Calculated properties

We ran r2SCAN+rVV10 on a tetragonal TiAuAl(110) slab (space group I4mm) (4.1 Å thick layer) and found that its calculated bandgap energy is 0.00 eV.
We ran r²SCAN on a trigonal InAuCuBi(11-20) slab (space group P3m1) (4.3 Å thick layer) and found that its vacuum work function is 4.52 eV.
When a two-dimensional crystal of triclinic TlAsS2 (space group P-1) (N = 2 layers) is calculated with r2SCAN+rVV10, the average nearest-neighbour interatomic distance is 2.432 Å, the z_max − z_min of the atomic positions is 9.048 Å and the average interlayer spacing is 5.696 Å.
We ran r²SCAN on Ag_Pb in trigonal PbHgSSe (space group P3m1) (1-in-9 replacement) and found that its cell length a is 4.264 Å, its lattice parameter c is 7.163 Å, its doped-site bond distance d_avg, averaged over the 3 nearest neighbours is 2.473 Å and its relative change in volume per atom is -1.397 %.
We ran PET-MAD-S 1.6 (machine-learned potential) on Tl2Pb2Se3 (space group C2/m) and found that its Hill shear modulus is 9.70 GPa, its Young's modulus (Voigt–Reuss–Hill average) is 24.88 GPa, its Voigt-Reuss-Hill Poisson ratio ν_VRH is 0.282, its polycrystalline longitudinal sound velocity is 2.025 km/s, its isotropic aggregate VS is 1.116 km/s and its elastic Debye temperature θD is 116.3 K.
When neutral V_Ba in rhombohedral Ba2PbB6O12 (space group R-3) (42 atoms per supercell) is calculated with HSE, the average outward relaxation of the first-neighbor shell around the defect is 0.263 Å and the maximum host-atom displacement is 0.557 Å.
When C54 TiSi2 is calculated with WC, the density of states within about 0.4 eV of the Fermi energy is 0.367 states/eV per atom.
When Si4GeSn3 (space group Pmm2) is calculated with optB88-vdW, the density of states within about 0.4 eV of the Fermi energy is 0.077 states/eV per atom.
We ran rev-vdW-DF2 on a tetragonal PtCu3(100) slab (space group I4/mmm) (3.7 Å thick layer) and found that its vacuum work function is 5.25 eV.
We ran GGA-PBEsol on neutral V_Pt (next to 5 Sb and 1 Sn) in monoclinic Pt2SnSb3 (space group Pm) (24 atoms per supercell) and found that its density of states within about 0.4 eV of the Fermi energy is 0.378 states/eV per atom.
We ran r²SCAN on the (100) surface of La2Ir2Ni (space group Immm) (4.3 Å film) and found that its density of states within about 0.2 eV of the Fermi energy is 0.888 states/eV per atom.
When Cd_Al (site 2 of 4) in rhombohedral Al4HfZr2C6 (space group R3m) (1-in-16 replacement) is calculated with r2SCAN+SOC, the density of states within about 0.4 eV of the Fermi energy is 0.163 states/eV per atom.
When rhombohedral Zr2Ti2CN3 (space group R3m) is calculated with WC, the density of states within about 0.2 eV of the Fermi energy is 0.335 states/eV per atom.
We ran HISS on Si_C in tetragonal TiNb4C4 (space group I4/m) (1-in-16 replacement) and found that its density of states within about 0.4 eV of the Fermi energy is 0.273 states/eV per atom.
We ran r²SCAN on Pt_Sn in CdSnP2 chalcopyrite (1-in-8 replacement) and found that its cell length a is 5.934 Å, its lattice parameter c is 11.37 Å, its doped-site bond distance d_avg, averaged over the 4 nearest neighbours is 2.308 Å and its relative change in volume per atom is -1.943 %.
We ran r²SCAN on a hexagonal FeCo5(10-10) slab (space group P-62m) (11.1 Å thick layer) and found that its density of states within about 0.2 eV of the Fermi energy is 0.884 states/eV per atom, its spin polarization near EF is -76.33 % and its max. atomic spin moment ms is 2.758 μB.